Calculated properties

Cd3BeS4 (I-42m) by r2SCAN+rVV10 => crystal density 4.52 g/cc, energy above the convex hull of competing phases 27 meV/atom, energy of cohesion 3.39 eV/atom
pyrite-type MgSe2 by diffusion Monte Carlo on cohesion (with LDA's fixed nodes) => atomisation energy per atom calculated with diffusion QMC 3.24 eV/atom
chalcopyrite magnesium germanium phosphide by r²SCAN => computed Eg (direct) 1.73 eV [observed: MgGeP2 (sphalerite, F-43m): band gap 2.0 eV]
trinickel phosphide (Pm-3m) by r²SCAN => shear modulus 79 GPa, elastic modulus (E) 209 GPa
ScFeCo2 (R-3m) by revTPSS => magnetization M 1.12 μB/atom
YFe2Ga (Pmma) by r²SCAN => formation enthalpy -0.29 eV/atom
MnGe (P63/mmc), (10-10) surface by r²SCAN => electron work function 4.72 eV
Ti6MoCo5 (P4/mmm) by r²SCAN => shear modulus 70 GPa, elastic modulus (E) 182 GPa
Ta4Fe3Os (Pmmm), no spin by r²SCAN => formation enthalpy 0.04 eV/atom
Cu2MoO4 (Fddd) by r2SCAN+DMFT at 600 K => minimum of the magnetic-ion character at the VBM and at the CBM (DMFT, 0 if gapless or if the gap is set by a wide band) 0.00 %
hexagonal Ge2Sb2Te5 (P-3m1) by G0W0@HSE06 with spin-orbit coupling => E_inv (G0W0, negative for inverted bands) -0.70 eV, class margin from G₀W₀ quasiparticle energies 0.70 eV
Ga3TiN4 (Pm-3m) by r²SCAN => volume per atom 9.7 Å³ per atom